Computed values

| Crystal | Space group | Functional | Result |
|---|---|---|---|
| Cr2Hf2N6NbTa | C2 | DFT (PBEsol) | ΔHf -1.17 eV per atom |
| MgPd4Sn2Y | R-3m | r2SCAN+D3(BJ)-ATM | density of states N(E) averaged over approximately EF ± 0.2 eV 0.394 states/eV per atom |